Compound & Space group & System & Theory & Remark & Result \\
\hline
CdClI & P2$_1$/m & nanosheet, 3 ML & HSE06+D3 & - & mean distance to the nearest neighbour 2.743 Å; height between the outermost atoms 17.45 Å; mean spacing of the layers 6.928 Å \\
CoBaP$_2$O$_7$ & P$\bar{1}$ & germanium incorporated on the phosphorus sublattice (site 1 of 2), 1 in every 12 substituted & HISS & - & theoretical gap between filled and empty levels 1.727 eV; net spin moment of the cell 19 μB; largest spin moment on one atom 3.183 μB \\
VSCl & C2/m & - & r2SCAN+D3(BJ) & - & lattice constant a 11.88 Å; lattice constant b 3.243 Å; lattice constant c 5.714 Å; density 3.596 g/cm³; mean distance to the nearest neighbour 2.335 Å; β of the conventional cell 96.41 ° \\
K6ZnCdH10 & I-42m & - & GGA-PBEsol & - & bulk modulus 18 GPa \\
InAl2GaP3Sb & Pm & - & MACE-MPA-0+D3(BJ) (machine-learned potential) & - & shear modulus (Hill average) 32.43 GPa; Young's modulus (Hill average) 85.34 GPa; highest zone-centre vibration of the computed cell 435.2 cm⁻¹; energy of mixing from InGa3P3Sb and InAl3P3Sb in the Pm structure -1.217 meV/atom; Poisson's ratio (Hill average) 0.316; Vickers hardness (empirical estimate) 4.897 GPa \\
W$_2$N$_3$ & - & carbon incorporated on the nitrogen sublattice (3-fold site) in a sheet, 1 in every 21 substituted & HSE & doubtful: the cell isn't fully relaxed & substitution energy 2.26 eV \\
AlZr$_3$N & Cmcm & sulfur incorporated on the nitrogen sublattice, 1 in every 6 substituted & optB86b-vdW & - & density of states within about 0.4 eV of the Fermi level 0.611 states/eV per atom \\
SnHgSe2 & R3m & sheet, 2 layers & r2SCAN+D3(BJ) & doubtful & work function 4.25 eV \\
α-VSr$_2$O$_4$ & I4/mmm & (001)-oriented surface, 12.6 Å slab & r²SCAN & - & magnetic moment 0.14 μB/atom \\
In2AlAs3 & P-3m1 & neutral Al-on-As antisite (next to 6 In), 24-atom cell, from the pure elements & SevenNet-0 (machine-learned potential) & doubtful & formation energy 0.62 eV \\
Al$_5$Ga & P$\bar{6}$m2 & - & r²SCAN & - & lattice constant a 2.831 Å; lattice constant c 14.02 Å \\
Ni$_2$LaAsN & Cmcm & - & r²SCAN & - & formation energy -0.87 eV/atom \\
Bi$_2$CsF$_7$ & - & (100)-oriented film, ~7 Å thick, indexed on the ordered crystal's axes, outermost F replaced by Br & HSE & - & theoretical band gap 4.46 eV \\
HgZn5S4Se2 & P1 & neutral S vacancy (site 4 of 4), 24-atom cell & r²SCAN & - & mean outward shift of the defect site's first shell of neighbours -0.146 Å; largest shift of a host atom 1.771 Å \\
MgIr4Zn2Ga & P4/mmm & Si substituting for Ga, 1 in 4 & HSE & - & density of states within about 0.4 eV of the Fermi level 0.258 states/eV per atom \\
UO$_2$Br & Cmcm & nanosheet, 2 ML & rVV10 & - & magnetic moment 0.25 μB/atom \\
GaInLa$_2$ & P4/mmm & (110)-oriented surface, 8.0 Å slab & r²SCAN & - & density of states within about 0.2 eV of the Fermi level 1.021 states/eV per atom \\
AuAg$_3$S$_2$ & Ibam & (010)-oriented surface, 6.3 Å slab & HSE & - & electron affinity 2.83 eV \\
Pd$_7$LaAs$_2$ & I4/mmm & - & GGA-PBEsol & - & bulk modulus 144 GPa \\
ZnHf$_3$O & Cmcm & - & GGA-PBEsol & - & transverse speed of sound in a polycrystal 2.570 km/s; elastic Debye temperature 339.0 K \\
Sb$_2$Se$_2$Te & R3m & bromine incorporated on the selenium sublattice (6-fold site), 1 in every 14 substituted & HSE06+D3(BJ) & doubtful: it includes the strain energy of another functional's geometry & substitution energy 0.28 eV \\
InRh$_2$Np$_2$ & P4/mbm & - & GGA-PBEsol & - & formation energy -0.10 eV/atom \\
La2Cu4AsP2 & C2221 & - & GGA-PBEsol & - & volume 17.6 Å³/atom \\
PbSr$_4$S$_5$ & I4/mmm & - & r²SCAN & - & formation energy -2.13 eV/atom \\
Al$_2$Se$_3$ & Imm2 & (110)-oriented surface, 18.1 Å slab & HSE & - & mean distance to the nearest neighbour 2.341 Å; distance between the film's outermost nuclei 17.03 Å; shortest distance between two atoms 2.271 Å \\
Zn$_2$AuPd$_8$ & C2/m & (100)-oriented surface, 13.1 Å slab & HSE & - & theoretical band gap 0.00 eV \\
GaIn$_3$NAs$_3$ & P1 & silicon incorporated on the gallium sublattice, 1 in every 4 substituted & GGA-PBEsol & - & substitution energy 0.16 eV \\
Hf$_5$CN$_4$ & I4/mmm & - & PET-OMAD-S (machine-learned potential) & - & shear modulus (Hill average) 164.1 GPa; Young's modulus (Hill average) 406.7 GPa; elastic constant C11 466.4 GPa; elastic constant C12 207.8 GPa; elastic constant C13 105.8 GPa; elastic constant C33 566.8 GPa \\
GaRaAs & P3m1 & (11$\bar{2}$0)-oriented surface, 10.9 Å slab & HSE & - & electron affinity 2.73 eV \\
ZrCdF$_6$ & Fm$\bar{3}$m & - & HSE & - & theoretical smallest direct gap 8.517 eV \\
CrMn$_4$O$_8$ & C2/m & cobalt incorporated on the manganese sublattice (site 2 of 3), 1 in every 8 substituted & HSE & not the ground state; doubtful: it includes the strain energy of another functional's geometry & substitution energy 0.93 eV \\
FeMo$_2$Ta$_3$ & P4/mmm & (110)-oriented surface, 8.9 Å slab & GGA-PBEsol & - & density of states within about 0.2 eV of the Fermi level 0.879 states/eV per atom; spin polarisation near the Fermi level 5.54 %; largest spin moment on one atom 0.880 μB \\